Simulation summary

With r2SCAN+D3(BJ), we obtain for monoclinic TaWS2Se2 (Pm, #6) a density of 8.110 g/cm³, a mean distance to the nearest neighbour of 2.472 Å, a lattice constant a of 5.738 Å, a lattice constant b of 3.305 Å, a lattice constant c of 12.67 Å and a β of the conventional cell of 90.50 °.

With HSE06, we obtain for CaZrSO6 (P312) a formation energy of -2.26 eV per atom.

With PBEsol, we obtain for cubic titanium dioxide (TiO2) (Fd-3m, #227) a lowest optical phonon at the zone centre (negative if imaginary) of 17.38 cm⁻¹, a mean electronic relative permittivity of 3.226, a long-wavelength refractive index (mean over directions) of 1.796 and a birefringence (extraordinary less ordinary index) of 0.000. Experiment gives TiO2 (phase not stated) a refractive index of 2.71. Experiment gives TiO2 (rutile, P42/mnm) an electronic permittivity of 7.3 (square of refractive index) and a size of the birefringence of 0.287 (visible).

With RPA@r2SCAN, we obtain for cubic ZrRuFeSi (F-43m, #216) a formation energy of -0.54 eV per atom.

With rev-vdW-DF2, we obtain for TiSnS2Se2 (Cm) (-1.6% uniaxial strain along [010]) a volume of 23.2 Å³ per atom.

Calculations on Li3BiO4 (I-43m) with MGGAC yield a calculated band gap of 2.23 eV.

Calculations on Ir2AgRh3Ni2Al8 (Amm2) with MACE-MPA-0 (machine-learned potential) yield a lowest optical phonon at the zone centre (negative if imaginary) of 92.92 cm⁻¹.

With HSE06+D3(BJ), we obtain for monoclinic VCdBr4 (C2/m, #12) (↑↑↓ spin order) a largest spin moment on one atom of 2.673 μB and an energy relative to the parallel start of 0.323 meV per V atom.

With r2SCAN, we obtain for orthorhombic Sc2PSe (Pmmn, #59) a volume of 19.6 Å³ per atom.

With rVV10, we obtain for monoclinic C4Te6 (P21/c, #14) (under an applied pressure of 4 GPa) a volume of 23.6 Å³ per atom.

Calculations on tetragonal In2Pt (I4/mcm, #140) with PBEsol yield a formation energy of -0.42 eV per atom.

With HSEsol, we obtain for hexagonal Li2Ba2SbBi (P-6m2, #187) (shear strain of +4.5% between the [0001] and [11-20] directions) a calculated smallest direct gap of 1.220 eV.